compound; symmetry; case; method; result; experiment
SrPdAs; P63/mmc, no. 194; -; r2SCAN; "density 6.28 g/cm³; energy above competing phases -48 meV/atom; cohesive energy 4.00 eV/atom; states at Fermi level 0.61 per eV per atom"; -
UZrIr6; P4/mmm, no. 123; -; r2SCAN; "density 19.39 g/cm³; energy above competing phases 12 meV/atom; cohesive energy 7.50 eV/atom; states at Fermi level 0.41 per eV per atom"; -
NaFe2(PO4)2; Pmma, no. 51; -; r2SCAN+U; "density 3.75 g/cm³; energy above competing phases 52 meV/atom; states at Fermi level 0.20 per eV per atom"; -
(C2H8N)2(Br2)Br2; Pmna, no. 53; -; r2SCAN+rVV10; "density 2.26 g/cm³; energy above competing phases 81 meV/atom; cohesive energy 3.53 eV/atom"; -
La5Sb2As2Te; P63/mmc, no. 194; treated as non-magnetic; r2SCAN; "density 6.12 g/cm³; cohesive energy 5.00 eV/atom; states at Fermi level 0.30 per eV per atom"; -
Ca4MnTe5; R-3m, no. 166; -; r2SCAN; "density 4.58 g/cm³; energy above competing phases 36 meV/atom; cohesive energy 3.91 eV/atom"; -
MnSbO2(OH); Cc, no. 9; -; BEEF-vdW; density 4.29 g/cm³; -
Mn2Ni4CuSb; I4/mmm, no. 139; -; r2SCAN; "density 8.61 g/cm³; cohesive energy 4.06 eV/atom; states at Fermi level 0.592 per eV per atom"; -
Cs5Zr2Br2F11; I4/mmm, no. 139; -; r2SCAN; "density 3.76 g/cm³; energy above competing phases 51 meV/atom; cohesive energy 4.72 eV/atom"; -
Ba3Si2As4; C2/c, no. 15; -; r2SCAN+rVV10; "density 4.69 g/cm³; energy above competing phases -10 meV/atom; cohesive energy 4.17 eV/atom"; -
Ti4FeCd; P4/mmm, no. 123; -; r2SCAN; "density 6.18 g/cm³; energy above competing phases 31 meV/atom; cohesive energy 4.17 eV/atom; states at Fermi level 0.69 per eV per atom"; -
Li2Si2O5; C2/c, no. 15; -; r2SCAN; "density 2.53 g/cm³; energy above competing phases 9 meV/atom; cohesive energy 5.79 eV/atom"; Li2Si2O5 (phase not stated): density 2.454 g/cm³
Ar2KRuF6; Fm-3m; -; r2SCAN; "density 2.89 g/cm³; energy above competing phases 14 meV/atom; cohesive energy 3.14 eV/atom"; -
Pr8Mn7GeO24; P-1, no. 2; -; r2SCAN+U; "density 6.75 g/cm³; energy above competing phases 0 meV/atom; states at Fermi level 0.02 per eV per atom"; -
K4V2O7; P-1; -; r2SCAN; "density 2.72 g/cm³; cohesive energy 4.98 eV/atom"; -
LuF2; Fm-3m, no. 225; -; r2SCAN; "density 8.72 g/cm³; energy above competing phases 525 meV/atom; cohesive energy 5.41 eV/atom; states at Fermi level 0.14 per eV per atom"; -